Computed values

- TaNi$_7$ [Fm-3m], neutral nickel-on-tantalum antisite ($\mathrm{Ni_{Ta}}$), 32-atom supercell: PBEsol+DMFT largest lasting moment of a d shell in the paramagnet 0.412 μB, largest instantaneous moment of a d shell 1.055 μB
- (001)-oriented RbInPo surface [Cmcm], 8.3 Å slab: PBEsol electron affinity 2.96 eV
- LuScNi$_2$Ga$_4$ [Amm2]: HISS calculated band gap 0.00 eV
- Sc2HfIn [P4/mmm]: r²SCAN+SOC calculated band gap 0.00 eV
- (110)-oriented Y$_4$RuNi$_3$ surface [P4/mmm], 4.7 Å slab: SOGGA (remark: doubtful: it includes the strain energy of another functional's geometry) surface energy 1.28 J/m2
- ThNiAl [P31m], substitutional germanium impurity at the aluminum site ($\mathrm{Ge_{Al}}$), 1 in every 9 substituted: HSE06 substitution energy -0.29 eV
- AgCrTiS$_4$ [P2/m], neutral titanium vacancy defect ($\mathrm{Vac_{Ti}}$), 28-atom supercell: r²SCAN+rVV10 net spin moment of the cell 10.05 μB, largest spin moment on one atom 2.800 μB
- layered LiMoO2 [R-3m], (10-10) surface, 6.4 Å film: HSE06 work function 4.02 eV
- (100)-oriented TaCo$_3$ surface [I4/mmm], 5.4 Å slab: PBEsol net moment 0.59 μB/atom
- La3Pt3Ni [Imm2]: PBEsol energy of formation -0.90 eV/atom
- Hf$_3$Ti$_2$Pt$_3$ [P6$_3$/mcm], neutral titanium vacancy defect ($\mathrm{Vac_{Ti}}$), 32-atom supercell: r²SCAN density of states within about 0.4 eV of the Fermi level 0.816 states/eV per atom
- SrPdAuSn2 [P4/nmm], (100) surface, 9.3 Å film: rMS-RPBEl (remark: doubtful: it includes the strain energy of another functional's geometry) surface energy 0.69 J/m2
- In$_2$Ga$_2$B$_4$AsP$_7$ [P1]: HSE06 (remark: doubtful: it includes the strain energy of another functional's geometry) energy of mixing from InGaB2As4 and InGaB2P4 in the Cm structure -6.806 meV/atom
- CaV$_2$O$_5$ [P2$_1$/m]: evGW@r²SCAN calculated gap between filled and empty levels 3.769 eV
- (110)-oriented Nb$_5$In surface [P4/mmm], 4.8 Å slab: PBEsol work function 4.52 eV
- SnHg$_3$Se$_4$ [I-42m]: HSE06 calculated band gap 0.68 eV